First-principles data

Q: What does r2SCAN give for NiZnS4 (P21/c)?
A: The average bond length from Ni to its 6 closest atoms is 2.373 Å.